* the aqueous conversion of [LaF(H2O)8]²⁺ (capped square antiprismatic, singlet) to [LaF(H2O)7]²⁺ (dodecahedral, singlet), balanced by liquid water: LC-ωPBE-D3(BJ)/SMD//B3LYP-D4 with no outer waters (remark: not checked against measurements) ΔG°(25 °C) -10.7 kJ/mol
* aqueous conversion of [La(C2H3O2)(H2O)8]²⁺ (capped square antiprismatic, singlet, ligand bound by 1 carboxyl O) to [La(C2H3O2)(H2O)7]²⁺ (capped square antiprismatic, singlet, ligand bound by 2 carboxyl O), balanced by liquid water; ligand, in any protonation state: acetate: ωB97M-V/SMD//B3LYP-D4 with 12 explicit outer waters and a learned potential's vibrations (remark: not checked against measurements; unsure by about 10 kJ/mol) ΔG°(25 °C) 20.0 kJ/mol
* aqueous conversion of [GaCl5]²⁻ (trigonal bipyramidal, singlet) to [GaCl5(H2O)]²⁻ (octahedral, singlet), equation balanced using liquid H2O: LC-ωPBE-D3(BJ)/SMD//B3LYP-D4 with no outer waters (remark: not checked against measurements) ΔG°(25 °C) 30.8 kJ/mol
* aqueous conversion of [Ti(C2H7O7P2)(OH)(H2O)3]²⁺ (octahedral, singlet, ligand bound by 2 phosphoryl O, protonated at alcohol O and phosphoryl O ×3) to [Ti(C2H8O7P2)(OH)2(H2O)2]²⁺ (octahedral, singlet, ligand bound by 2 phosphoryl O, protonated at alcohol O and phosphoryl O ×4), balanced by liquid water; ligand, in any protonation state: 1-hydroxyethane-1,1-diphosphonate: r²SCAN-D4/SMD//B3LYP-D4 with no outer waters (remark: not checked against measurements) ΔG°(25 °C) 10.9 kJ/mol
* aqueous conversion of [Mn(NH3)(H2O)6]²⁺ (pentagonal bipyramidal, sextet) to [Mn(NH3)(H2O)4]²⁺ (trigonal bipyramidal, sextet), equation balanced using liquid H2O: LC-ωPBE-D3(BJ)/SMD//B3LYP-D4 with no outer waters (remark: not checked against measurements) ΔG°(25 °C) -19.4 kJ/mol
* the aqueous conversion of [Ca(OH)2(H2O)6] (square antiprismatic, singlet) to [Ca(OH)2(H2O)4] (octahedral, singlet), balanced by liquid water: ωB97M-V/SMD//B3LYP-D4 with 12 explicit outer waters and a learned potential's vibrations (remark: not checked against measurements; unsure by about 10 kJ/mol) ΔG°(25 °C) 12.0 kJ/mol
* aqueous conversion of [Cu(C4H13N3)(H2O)2]²⁺ (square pyramidal, doublet, ligand bound by 3 amine N) to [Cu(C4H13N3)(H2O)3]²⁺ (octahedral, doublet, ligand bound by 3 amine N), balanced by liquid water; ligand, in any protonation state: diethylenetriamine: LC-ωPBE-D3(BJ)/SMD//B3LYP-D4 with no outer waters (remark: not checked against measurements) ΔG°(25 °C) 9.1 kJ/mol
* aqueous conversion of [MoCl(OH)4(H2O)]⁻ (distorted octahedral, triplet) to [MoCl(OH)4]⁻ (trigonal bipyramidal, triplet), equation balanced using liquid H2O: r²SCAN-D4/SMD//B3LYP-D4 with no outer waters (remark: not checked against measurements) ΔG°(25 °C) -10.9 kJ/mol
* aqueous conversion of [Hf(HO2)(OH)3(H2O)2] (distorted pentagonal bipyramidal, singlet, ligand bound by 1 O and 1 OH, protonated at coordinated O) to [Hf(O2)(OH)2(H2O)3] (pentagonal bipyramidal, singlet, ligand bound by 2 O), balanced by liquid water; ligand, in any protonation state: peroxide: LC-ωPBE-D3(BJ)/SMD//B3LYP-D4 with no outer waters (remark: not checked against measurements) ΔG°(25 °C) -3.7 kJ/mol
* the aqueous conversion of [In(C3H7NO2)(OH)(H2O)4]²⁺ (octahedral, singlet, ligand bound by 1 carboxyl O, protonated at amine N) to [In(C3H6NO2)(H2O)4]²⁺ (octahedral, singlet, ligand bound by 1 amine N and 1 carboxyl O), balanced by liquid water; ligand, in any protonation state: β-alaninate: ωB97M-V/SMD//B3LYP-D4 with 12 explicit outer waters and a learned potential's vibrations (remark: not checked against measurements; unsure by about 10 kJ/mol) ΔG°(25 °C) 4.0 kJ/mol
* aqueous conversion of [Fe(C2H4NO2)(H2O)4]²⁺ (octahedral, sextet, ligand bound by 1 O on N and 1 carbonyl O, protonated at amide N) to [Fe(C2H5NO2)(OH)(H2O)4]²⁺ (octahedral, sextet, ligand bound by 1 carbonyl O, protonated at O on N and amide N), balanced by liquid water; ligand, in any protonation state: acetohydroxamate: r²SCAN-D4/SMD//B3LYP-D4 with no outer waters (remark: not checked against measurements) ΔG°(25 °C) 43.8 kJ/mol
* aqueous conversion of [Ti(C2O4)2(OH)2]²⁻ (distorted octahedral, singlet, ligand bound by 4 carboxyl O) to [TiO(C2O4)2]²⁻ (square pyramidal, singlet, ligand bound by 4 carboxyl O), balanced by liquid water; ligand, in any protonation state: oxalate: LC-ωPBE-D3(BJ)/SMD//B3LYP-D4 with no outer waters (remark: not checked against measurements) ΔG°(25 °C) 4.4 kJ/mol
* aqueous conversion of [Ce(C2H3O2)2(H2O)6]⁺ (capped square antiprismatic, doublet, ligand bound by 3 carboxyl O) to [Ce(C2H3O2)2(H2O)5]⁺ (tricapped trigonal prismatic, doublet, ligand bound by 4 carboxyl O), balanced by liquid water; ligand, in any protonation state: acetate: PBE0-D3(BJ)/SMD//B3LYP-D4 with no outer waters (remark: not checked against measurements) ΔG°(25 °C) -3.8 kJ/mol
* the aqueous conversion of [Hg(C3H4N2)(H2O)5]²⁺ (distorted octahedral, singlet, ligand bound by 1 ring N, protonated at ring N) to [Hg(C3H4N2)(H2O)4]²⁺ (square pyramidal, singlet, ligand bound by 1 ring N, protonated at ring N), balanced by liquid water; ligand, in any protonation state: pyrazole: r²SCAN-D4/SMD//B3LYP-D4 with no outer waters (remark: not checked against measurements) ΔG°(25 °C) -4.0 kJ/mol
* aqueous conversion of [Au(C2H3N3)(H2O)3]³⁺ (square planar, singlet, ligand bound by 1 ring N, protonated at ring N) to [Au(C2H4N3)(OH)(H2O)2]³⁺ (square planar, singlet, ligand bound by 1 ring N, protonated at ring N ×2), balanced by liquid water; ligand, in any protonation state: 1,2,4-triazole: ωB97M-V/SMD//B3LYP-D4 with 12 explicit outer waters and a learned potential's vibrations (remark: not checked against measurements; unsure by about 10 kJ/mol) ΔG°(25 °C) 31.0 kJ/mol
* aqueous conversion of [MoO3(C2H3O2)]⁻ (tetrahedral, singlet, ligand bound by 1 carboxyl O) to [MoO2(C2H3O2)(OH)2(H2O)]⁻ (octahedral, singlet, ligand bound by 1 carboxyl O), balanced by liquid water; ligand, in any protonation state: acetate: LC-ωPBE-D3(BJ)/SMD//B3LYP-D4 with no outer waters (remark: not checked against measurements) ΔG°(25 °C) 23.6 kJ/mol